DFT results

Task: estimate the PBEsol on rescaled r2SCAN geometries result for the substitutional-interstitial Ru-O pair (Ru on the Al site) in Al in #225 (108-site supercell, 4.35 Å apart, sharing 1 host neighbour, O beside 4 Al) (remark: not checked against measurements; takes r2SCAN's k-mesh correction, which is too large for this functional; may not be converged with the k-mesh).
Answer: binding energy (positive if they attract) 0.034 eV